Calculated properties

- orthorhombic InK3As2 (space group Ibam): r2SCAN+rVV10 modulus of rigidity (G) 10 GPa, Young's modulus (Y) 25 GPa